crystal  system  functional  remark  surface distortion energy [eV]  adsorbate preparation energy [eV]  interaction energy of adsorbate and substrate frozen in their adsorbed geometries [eV]  nonlocal dispersion contribution to the adsorption energy [eV]  ΔZPE of adsorption [eV]  highest harmonic wavenumber of the adsorbate [cm⁻¹]
TiBr4 adsorbed on amorphous SiO2 with 4.1 OH per nm²  coverage 0.69 per nm², intact  r²SCAN+rVV10  one small patch, and a learned potential made the glass; the surface is metastable, as it has a lower form  0.04  0.01  -0.76  -0.48  0.01  406
SiF4 adsorbate on chlorinated P2_1/c HfO2(-111), 2.3 terminal and 6.9 bridging Cl nm⁻²  0.76 intact molecules per nm²  r²SCAN+rVV10  -  0.00  0.01  -0.30  -0.17  0.01  1030